Calculated properties

| Crystal | Symmetry | System | Method | Remark | Formation energy [eV] |
|---|---|---|---|---|---|
| zirconium ruthenium phosphide | P31m | V_{P}[0] defect (next to 6 Ru and 3 Zr), 27-atom supercell, elemental reference states | DFT (PBE) | doubtful: it includes the strain energy of another functional's geometry | 2.28 |
| Nb3Al5 | Pmmm | V_{Al}[0] defect (site 2 of 4), in the niobium-rich limit, using a cell of 32 atoms | DFT (PBEsol) | - | 1.10 |
| 3C-silicon carbide | - | V_{Si}[0] defect, in the carbon-rich limit, using a cell of 54 atoms | PET-OMAD-S (machine-learned potential) | - | 7.81 |
| Hf3ZrC2N2 | Pm | V_{Zr}[0] defect, 32-atom supercell, elemental reference states | DFT-LDA | doubtful: it includes the strain energy of another functional's geometry | 6.21 |
| NbWSe4 | P-6m2 | V_{Nb}[0] defect, 54-atom supercell, elemental reference states | optB88-vdW | doubtful: it includes the strain energy of another functional's geometry | 4.16 |
| CaMgC4 | Cm | V_{C}[0] defect (site 4 of 4), 24-atom supercell, elemental reference states | DFT (PBE) | - | 2.74 |
| HfTi3Si8 | C222 | neutral Ti vacancy (site 2 of 2), 36-atom cell, from the pure elements | PET-OMAD-S (machine-learned potential) | - | 4.03 |
| zirconium disulfide | P-3m1 | S_{Zr}[0] defect, (0001) biaxial strain ε = -4.5%, 27-atom cell, S-rich limit | PET-OMat-S+D3(BJ) (machine-learned potential) | - | 1.18 |
| bismuth oxyselenide | I4/mmm | H_{i}[0] defect, 25-atom supercell, elemental reference states | rev-vdW-DF2 | - | 0.80 |
| ordered W0.25Mo0.75Te2 | Imm2 | V_{Te}[0] defect (site 3 of 4), 24-atom supercell, elemental reference states | r2SCAN+rVV10 | - | 3.06 |
| ordered In0.75Ga0.25Se | Cm | V_{Se}[0] defect (site 1 of 4), 32-atom supercell at +1% equibiaxial strain parallel to (10-10), pure elements as reservoirs | rVV10 | - | 2.52 |
| InGaAl2Sb4 | P3m1 | neutral In-on-Ga antisite, 32-atom cell, from the pure elements | DFT (PBE) | - | 0.11 |
| AlGaB4N6 | Pm | V_{B}[0] defect (site 3 of 4), 24-atom supercell, elemental reference states | SevenNet-l3i5+D3(BJ) (machine-learned potential) | - | 6.56 |
| ordered Si1.5Ge0.5C | C2 | C_{Ge}[0] defect, 36-atom supercell, elemental reference states | DFT-LDA | doubtful: it includes the strain energy of another functional's geometry | -0.79 |
| silver hydride | P3m1 | V_{Ag}[0] defect, in the hydrogen-rich limit, using a cell of 36 atoms | DFT (PBEsol) | - | 0.83 |
| WMoSe2Te2 | P3m1 | V_{Mo}[0] defect, 24-atom supercell, elemental reference states | r2SCAN+rVV10 | doubtful: it includes the strain energy of another functional's geometry | 3.99 |
| Al3InP2Sb2 | P1 | neutral P-on-Sb antisite (next to 4 Al), 32-atom cell, from the pure elements | DFT (PBEsol) | doubtful: it includes the strain energy of another functional's geometry | -0.42 |
| Mo2SeTe3 | P3m1 | neutral Se vacancy, 24-atom cell, from the pure elements | MACE-MPA-0 (machine-learned potential) | doubtful: it includes the strain energy of another functional's geometry | 2.84 |
| CoNiCu | P3m1 | Co_{Cu}[0] defect, 27-atom supercell, elemental reference states | DFT-LDA | - | 0.18 |
| ordered Ge0.25Si0.75O2 | C2 | V_{O}[0] defect (site 1 of 4), 24-atom supercell, elemental reference states | r2SCAN meta-GGA | doubtful | 5.48 |
| galena (lead(II) sulfide) | - | O_{i}[0] defect, in the sulfur-rich limit, using a cell of 32 atoms | DFT (PBE) | - | -0.24 |
| L12 PdAu3 | Pm-3m | C_{i}[0] defect, in the palladium-rich limit, using a cell of 32 atoms | DFT (PBEsol) | doubtful: it includes the strain energy of another functional's geometry | 2.38 |
| LaRu4P12 | Im-3 | neutral Xe interstitial, 34-atom cell, from the pure elements | DFT (PBEsol) | - | 10.59 |
| ScInAl2O6 | R3 | V_{In}[0] defect, 40-atom supercell, elemental reference states | DFT (PBE) | doubtful: it includes the strain energy of another functional's geometry | 7.36 |
| boron subphosphide | R-3m | V_{B}[0] defect (next to 6 B), in the phosphorus-rich limit, using a cell of 28 atoms | PW91 | doubtful: it includes the strain energy of another functional's geometry | 4.60 |
| In4AlAsP4 | Cm | neutral Al-on-P antisite (site 1 of 4), 30-atom cell, from the pure elements | DFT (PBEsol) | doubtful | 3.10 |
| Al2InGa3Sb6 | Cm | Sb_{Ga}[0] defect (site 2 of 2), 36-atom supercell, elemental reference states | r2SCAN meta-GGA | - | 1.90 |
| Ta2W2CN | P2/m | V_{W}[0] defect, 24-atom supercell, elemental reference states | MACE-MPA-0 (machine-learned potential) | - | 2.27 |
| Hf2SSe2Te | P3m1 | S_{Te}[0] defect, 24-atom supercell, elemental reference states | PBE+D3(BJ) | - | -1.24 |
| ordered Ge0.375Si0.625 | P3m1 | Ge_{i}[0] defect, in the silicon-rich limit, using a cell of 32 atoms | DFT (PBE) | - | 2.79 |
| jadeite (NaAlSi2O6) | C2/c | neutral Al vacancy, 40-atom cell, from the pure elements | PBEsol+D3(BJ) | doubtful: it includes the strain energy of another functional's geometry | 13.59 |
| Ge2SbGaTe5 | P3m1 | Sb_{Te}[0] defect (next to 3 Ga), 36-atom supercell, elemental reference states | PET-OMat-S (machine-learned potential) | doubtful: it includes the strain energy of another functional's geometry | 0.62 |